Compound; Symmetry; System; Method; Remark; Energy of formation [eV]
SnSi2; C2/m, #12; neutral Sn-on-Si antisite (Sn_{Si}) (next to 3 Si and 1 Sn), Sn-rich environment, 36 atoms per supercell; RPBE; doubtful: it includes the strain energy of another functional's geometry; 0.51